| Compound | Space group | Method | Net moment [μB per atom] |
|---|---|---|---|
| Ba1 Mn2 O5 | No. 166 | r²SCAN+U | 0.4 |
| MnNiSb2 | P-3m1 | r²SCAN+rVV10 | 0.0 |
| H1 Sb2 Zr4 | No. 107 | r2SCAN | 0.0 |
| La3 P2 Pd3 Sn1 | No. 194 | r2SCAN | 0.0 |
| In1 Lu1 Te2 | No. 166 | r²SCAN+rVV10 | 0.0 |
| H3 I3 N1 P1 | No. 1 | optB86b-vdW | 0.0 |
| Ba1 Ge1 H1 In1 | No. 156 | r2SCAN | 0.0 |
| Cs1 Na1 Se5 Sn2 | No. 5 | r²SCAN+rVV10 | 0.0 |
| MoSi | P213 | r2SCAN | 0.0 |
| Cs2 I6 Tc1 | No. 225 | r²SCAN+rVV10 | 0.0 |
| Ag1 Li1 S1 | No. 36 | r2SCAN | 0.0 |
| kesterite-type CZTSe | - | r2SCAN | 0.0 |